aqueous cleavage of the Si-O bond of SiF3-OPO(OH)2 (a cluster model of phosphosilicate glass) by HF together with H3O⁺, 3 additional explicit water molecules, 1 M preassociated etchant, associative pathway by ωB97M-V/C-PCM//B3LYP-D4 (remark: this method missed its lab check) => relative Gibbs energy of the post-reaction complex (25 °C, separated reactants as zero) -11.0 kJ/mol